Q: What does r²SCAN+rVV10 give for tetragonal SnO2(100) on top of orthorhombic Bi2S3(100)?
A: The separation work is 0.412 J/m², the minimum atom–atom distance between film and substrate is 2.47 Å and the interface dipole is 1.22 eV.

Q: What does r²SCAN+rVV10 with HSE06 band edges give for Fm-3m LiH(100) on Fd-3m Si(100), fit 3?
A: The E_v(LiH) - E_v(Si) is -2.03 eV and the E_c(LiH) - E_c(Si) is 0.816 eV.

Q: What does r²SCAN+rVV10 give for cubic CuI(110) on top of tetragonal SrS2(112)?
A: The separation work is 0.883 J/m², the minimum atom–atom distance between film and substrate is 2.23 Å and the interface dipole is 1.07 eV.

Q: What does DFT-PBEsol give for ZrTiAl6 in P4/mmm?
A: The ρ is 3.80 g/cm³, the decomposition energy (negative if stable) is 24 meV/atom and the density of states at the Fermi level is 0.39 per eV per atom.

Q: What does DFT-r2SCAN give for Ag with Ba in solid solution (750 K)?
A: The ΔG_seg (bulk → GB) is -1.27 eV, the segregation energy at the most favourable site is -1.60 eV and the volume change per solute atom is 26.1 Å³.

Task: estimate the r²SCAN+rVV10 with HSE06 band edges result for Fm-3m SrS(100) on I4/mmm Ba2SnO4(001), fit 2.
Answer: E_v(SrS) - E_v(Ba2SnO4) 0.668 eV and E_c(SrS) - E_c(Ba2SnO4) -0.337 eV

Task: estimate the r²SCAN+rVV10 result for I4/mmm VNi3(001) on Fm-3m Cu(110), fit 3.
Answer: separation work 4.12 J/m², minimum atom–atom distance between film and substrate 2.41 Å and work function difference (VNi3 minus Cu) 0.307 eV

Q: What does r²SCAN+rVV10 give for Fm-3m CaO(100) on R-3m RbHoSe2(11-20)?
A: The separation work is 0.644 J/m², the minimum atom–atom distance between film and substrate is 2.22 Å and the interface dipole is -1.42 eV.

Q: What does r²SCAN+rVV10 with HSE06 band edges give for Fm-3m ScSe(100) on Fm-3m K2S(110), fit 2 (remark: this method failed a lab check: a barrier's change between two metals on one substrate)?
A: The φ_Bn is 0.234 eV and the φ_Bp is 3.12 eV.

Task: estimate the DFT-r2SCAN result for Ti2GaN MAX phase.
Answer: G 121 GPa and elastic modulus 294 GPa

Q: What does dielectric-dependent PBE0 give for amorphous La0.6P0.4O1.9 on GaN (remark: a learned potential made the glass)?
A: The calculated insulator band gap is 7.24 eV.

Q: What does r²SCAN+rVV10 give for hexagonal Co(10-10) on top of tetragonal PbClF(001) (remark: this method failed a lab check: work of separation)?
A: The separation work is 0.841 J/m².

Task: estimate the r²SCAN+rVV10 result for LiHo2Pt3 in C2/m.
Answer: work of adhesion to Mg(0001) (r2SCAN+rVV10) 1.83 J/m², interfacial energy γ with the magnesium (0001) surface calculated using r2SCAN+rVV10 0.21 J/m² and r2SCAN+rVV10 wetting ratio with Mg(0001) 1.29

Q: What does DFT-r2SCAN give for ThNi2RuBe2 (021) in Cmmm (no spin)?
A: The γ_surf is 2.17 J/m².

Task: estimate the r²SCAN+rVV10 with HSE06 band edges result for trigonal MgCl2(0001) deposited on cubic BN(110).
Answer: E_v(MgCl2) - E_v(BN) -1.01 eV and E_c(MgCl2) - E_c(BN) 0.204 eV

Q: What does r²SCAN+rVV10 with HSE06 band edges give for the cubic Al(100)/cubic BN(110) interface (remark: this method failed a lab check: a barrier's change between two metals on one substrate)?
A: The φ_Bn is 3.07 eV and the φ_Bp is 2.72 eV.

Q: What does DFT-r2SCAN give for a film of amorphous Lu0.7Al0.3O0.91N0.39 on 4H-SiC (remark: a learned potential made the glass)?
A: The gate dielectric density is 7.86 g/cm³ and the insulator's high-frequency relative permittivity ε_∞ is 4.06.

Task: estimate the r²SCAN+rVV10 with HSE06 band edges result for cubic CaF2(110) deposited on trigonal PbSb2O6(11-20).
Answer: E_v(CaF2) - E_v(PbSb2O6) -2.97 eV and E_c(CaF2) - E_c(PbSb2O6) 3.31 eV

Task: estimate the r²SCAN+rVV10 result for R-3m KTbS2(0001) on R-3c Al2O3(0001).
Answer: separation work 0.715 J/m², minimum atom–atom distance between film and substrate 2.49 Å and interface dipole -2.37 eV

Q: What does r²SCAN+rVV10 give for the W(110)/Ta2O5(100) interface (remark: this method failed a lab check: a work of adhesion's change between two substrates)?
A: The ideal work of separation (W_sep) is 1.97 J/m², the work of adhesion (lesser of the work of separation and twice the metal surface energy) is 1.97 J/m² and the equilibrium wetting angle θ_eq is 120 degrees.

Task: estimate the r²SCAN+rVV10 result for cubic CaSe(100) on top of rhombohedral KHoS2(0001), fit 2.
Answer: separation work 0.187 J/m², minimum atom–atom distance between film and substrate 3.33 Å and interface dipole 0.426 eV

Q: What does r²SCAN+rVV10 give for Pmmn Cu3Sn(100) on R-3c LaAlO3(0001) (remark: this method failed a lab check: work of separation)?
A: The separation work is 0.621 J/m².

Q: What does DFT-HSE06 give for Cd28O5S23 in P-4m2?
A: The calculated direct gap E_g^dir is 1.22 eV and the calculated band gap including spin-orbit coupling is 1.20 eV.

Task: estimate the r²SCAN+rVV10 result for cubic Rh(110) on top of hexagonal BN(0001).
Answer: minimum atom–atom distance between film and substrate 2.29 Å and interface dipole 0.949 eV